| Formula | Space group | Case | Functional | Result |
|---|---|---|---|---|
| CsCl-type VRu | - | Cu(V), 25% Cu substitution | DFT-PBEsol | density of states within about 0.4 eV of the Fermi level 0.971 states/eV per atom |
| Zr4GaAl | P4/mcc | Zr(Al)⁰, 24-atom supercell | DFT (r2SCAN) | mean outward shift of the defect site's first shell of neighbours 0.054 Å; largest shift of a host atom 0.075 Å |
| Sn4S5Te3 | P3m1 | Sb(S) (site 4 of 5), 1 out of 15 | r2SCAN+D3(BJ) | lattice constant a 3.856 Å; lattice constant c 24.52 Å; mean distance from the doped site to its 3 nearest neighbours 2.892 Å; change in volume per atom 0.300 % |
| Fe2CoPd | P4/mmm | Pt(Pd) (site 1 of 2), 8.33% Pt substitution | DFT-PBEsol | density of states within about 0.4 eV of the Fermi level 0.835 states/eV per atom; spin polarisation near the Fermi level -61.88 %; net spin moment of the cell 92.16 μB; largest spin moment on one atom 3.004 μB |